DFT results

Formula	Space group	System	Functional	Mean distance to the nearest neighbour [Å]	Distance between the film's outermost nuclei [Å]	Shortest distance between two atoms [Å]
CoMn	Pmma	(100) facet, 11.6 Å film	PBEsol	2.346	9.624	2.304
NiFe2	Cmcm	(001) facet, 8.5 Å film	PBEsol	2.426	6.838	2.410
BiAg2SbSe4	Imma	(110) facet, 14.3 Å film	HSE06	2.735	11.72	2.602
Ti3CuZn2	P4/mmm	(110) surface, 5.9 Å film	r²SCAN	2.644	3.893	2.557